Computed values

| Compound | Case | Method | Shortest Mg-C distance (center to ligand) [Å] | Longest Mg-C distance (center to ligand) [Å] | Mg-O distance [Å] | EtCp-Mg-O angle [degrees] |
|---|---|---|---|---|---|---|
| gaseous Mg(EtCp)(OH) | name: (ethylcyclopentadienyl)(hydroxo)magnesium | ωB97X-D3(BJ) | 2.291 | 2.302 | 1.781 | 175 |